{"compound": "a-SiO2 slab with 4.1 surface OH per nm²", "system": "reaction O-H* + Mo(NtBu)2(NMe2)2 → O-Mo(NtBu)(NHtBu)(NMe2)2* (Mo(NtBu)2(NMe2)2 = bis(tert-butylimido)bis(dimethylamido)molybdenum), 1.45 nm² slab cell, gas phase at 10 Pa", "method": "transition-state theory on optB88-vdW//r²SCAN+rVV10", "remark": "r2SCAN+rVV10 missed its lab check on sticking probabilities; a lower path may exist; one patch of a glass that a learned potential made; the adsorbed and transition states count from slightly different forms of the surface; the reference surface relaxed to a lower form; the slab has a lower form; with estimated vibrations", "log10 k_fwd (k_fwd in s⁻¹, adsorbed reactant) at 250 °C": 9.2}